compound, case, method, remark, result
clean (111) facet of Cu, "dicarbonyl(cyclopentadienyl)cobalt adsorbed, 0.88 nm² supercell, gas pressure 10 Pa", transition-state theory on optB88-vdW//r2SCAN+rVV10, not checked against measurements; a structure isn't fully relaxed, "log10(equilibrium coverage) of the molecularly adsorbed species at 250 °C, as a fraction of sites and with reactions neglected -4.9"
clean (110) facet of W, "dimethylbis(methylcyclopentadienyl)hafnium adsorbed on a full inhibitor layer of aniline (bound by aniline → C6H6N* + ½ H2; 2.7 per nm²), less one molecule per cell,, 1.48 nm² of surface per supercell", transition-state theory on rev-vdW-DF2//r2SCAN+rVV10, not checked against measurements; with estimated vibrations, k_B T² d ln k_des/dT for molecular desorption at 250 °C 0.90 eV; log10 of the molecular desorption rate constant in s⁻¹ at 150 °C 7.6; log10 of the molecular desorption rate constant in s⁻¹ at 250 °C 9.7; log10 of the molecular desorption rate constant in s⁻¹ at 350 °C 11.1
amorphous HfO2 with no terminating surface groups, "reaction Ru(tmm)(CO)3 → Ru(tmm)(CO)2* + CO (Ru(tmm)(CO)3 = tricarbonyl(trimethylenemethane)ruthenium), 1.19 nm² supercell, gas pressure 10 Pa", transition-state theory on r2SCAN+rVV10, this method missed its lab check on sticking probabilities; one patch of a glass that a learned potential made; the adsorbed molecule has a nearly broken bond, "Arrhenius activation energy at 250 °C, relative to the adsorbed state 1.40 eV; log10 of the first-order pre-exponential factor for reaction of the adsorbed species in s⁻¹ at 250 °C 13.7; log10 of the first-order rate constant for reaction of the adsorbed species, in s⁻¹, at 250 °C 0.2"
"amorphous Si3N4 with 4.3 NH2 and 4.3 NH per nm², carrying the product of N-H* + Ru(cymene)(chd) → N-Ru(cymene)(chd·H)*", "reaction Ru(cymene)(chd·H)* + H2 → Ru(chd·H)(H2)* + cymene (with the co-reactant's H-H bond parted), 1.16 nm² of surface per supercell", optB88-vdW//r2SCAN+rVV10, not checked against measurements; its edge-sharing tetrahedra may be unusually reactive; one patch of a glass that a learned potential made; the reference surface relaxed to a lower form; the slab has a lower form; the surface rearranged as it relaxed, "final-state energy with products adsorbed, relative to reactants at infinite separation -0.51 eV; net reaction energy with reactants and products at infinite separation 0.53 eV; byproduct desorption energy, E_des 1.04 eV"
bare NiSi(010) slab cut from the Pnma cell with b as its shortest edge, "reaction Ru(tmm)(CO)3 → Ru(tmm)(CO)2* + CO* (Ru(tmm)(CO)3 = tricarbonyl(trimethylenemethane)ruthenium) at a full inhibitor layer of butanethiol (bound by BuSH → C4H9S* + H*; 4.4 per nm²), 1.13 nm² supercell, gas pressure 10 Pa", transition-state theory on r2SCAN+rVV10, "not checked against measurements; a by-product's leaving isn't counted; the product can fall back, so it assumes a further step that takes 1 s; the slab has a lower form; with estimated vibrations", "log10 of the site-normalized net reaction rate in s⁻¹ at 150 °C, with competing channels neglected -32.6; log10 of the site-normalized net reaction rate in s⁻¹ at 250 °C, with competing channels neglected -29.4; log10 of the site-normalized net reaction rate in s⁻¹ at 350 °C, with competing channels neglected -27.2"
a-SiO2 in the dried state (surface concentration of free OH: 1.4/nm²) with Si sites that are strained and exposed, "methoxo(methyl)bis(methylcyclopentadienyl)hafnium adsorbed, 1.45 nm² of surface per supercell", HSE06-D3(BJ)//r2SCAN+rVV10, not checked against measurements; one patch of a glass that a learned potential made; the slab has a lower form, "adsorption energy of the intact molecule, negative when bound -2.24 eV"
"Cu2O(100) with 5.6 bridging OH per nm² (a model of copper's native oxide), carrying the product of O-H* + Ru(EtCp)(NC4H4) → O-Ru(EtCp)* + pyrrole", "H2 adsorbed, 1.43 nm² of surface per supercell", r2SCAN+rVV10, the precursor's own reaction is doubtful, "supercell dipole moment change due to adsorption, positive when the positive end points to the vacuum 0.00 e Å; adsorption-energy ZPE correction 0.06 eV; harmonic adsorption entropy at 250 °C and 1 bar -80 J/(mol K)"
Si0.5Ge0.5(100)-(2×1) slab with one H adsorbed on each atom of the surface dimers, "reaction Ge-H* + RuO4 → Ge-(RuO4·H)*, 1.22 nm² supercell, gas pressure 10 Pa", transition-state theory on optB88-vdW//r2SCAN+rVV10, "r2SCAN+rVV10 missed its lab check on sticking probabilities; a lower, reacted state exists; one random arrangement of the alloy; with estimated vibrations", "log10 of the site-normalized net reaction rate in s⁻¹ at 150 °C, with competing channels neglected 4.3; log10 of the site-normalized net reaction rate in s⁻¹ at 250 °C, with competing channels neglected 4.2; log10 of the site-normalized net reaction rate in s⁻¹ at 350 °C, with competing channels neglected 3.9; log10 of the site-normalized net reaction rate in s⁻¹ at 450 °C, with competing channels neglected 2.9"
amorphous Ta2O5 at 4.7 OH per nm² with surface O-MoO2Br* formed via O-H* + MoO2Br2 → O-MoO2Br* + HBr, "reaction MoO2Br* + H2 → MoHO2* + HBr, 1.27 nm² supercell, gas pressure 10 Pa", transition-state theory on rev-vdW-DF2//r2SCAN+rVV10, not checked against measurements; one patch of a glass that a learned potential made; the adsorbed and transition states count from slightly different forms of the surface; the precursor's own reaction is doubtful; the slab has a lower form, "log10 of the site-normalized net reaction rate in s⁻¹ at 150 °C, with competing channels neglected -14.9; log10 of the site-normalized net reaction rate in s⁻¹ at 250 °C, with competing channels neglected -11.6; log10 of the site-normalized net reaction rate in s⁻¹ at 350 °C, with competing channels neglected -9.3; log10 of the site-normalized net reaction rate in s⁻¹ at 450 °C, with competing channels neglected -7.7"
bare TiN(100), "bis(ethylcyclopentadienyl)ruthenium adsorbed on a full inhibitor layer of acetone (bound by acetone → C3H5O* + ½ H2; 3.4 per nm²), less one molecule per cell,, 1.78 nm² cell", transition-state theory on r2SCAN+rVV10, not checked against measurements; with estimated vibrations, k_B T² d ln k_des/dT for molecular desorption at 250 °C 1.07 eV; log10 of the frequency factor for molecular desorption in s⁻¹ at 250 °C 18.2; log10 of the molecular desorption rate constant in s⁻¹ at 150 °C 5.5; log10 of the molecular desorption rate constant in s⁻¹ at 250 °C 8.0; log10 of the molecular desorption rate constant in s⁻¹ at 350 °C 9.6
(110) face of molybdenum with a half monolayer of atomic oxygen adsorbed in threefold hollow positions (2×1 periodicity), "bis(cyclopentadienyl)ruthenium adsorbed, 1.12 nm² of surface per supercell", r2SCAN+rVV10, -, "closest C···Mo contact, C of the molecule to Mo of the surface 3.15 Å; adsorbate net charge from Bader analysis 0.09 e"
(0001)-oriented hexagonal La2O3 with a hydroxyl-terminated surface carrying 10.0 OH sites per nm², "reaction O-H* + HfCl4 → O-HfCl3* + HCl at a full inhibitor layer of aniline (bound by aniline + OH* → C6H6N* + H2O; 3.3 per nm²), less one molecule per cell,, 1.20 nm² supercell, gas pressure 10 Pa", transition-state theory on HSE06-D3(BJ)//r2SCAN+rVV10, "not checked against measurements; from a constrained structure, not a true saddle; the slab has a lower form; the surface has many forms, and lower ones may exist; the true top may be higher; with estimated vibrations", "Arrhenius activation energy at 250 °C, relative to the adsorbed state 0.58 eV; log10 of the first-order rate constant for reaction of the adsorbed species, in s⁻¹, at 250 °C 9.4; log10 of the reaction probability at 250 °C 0.0"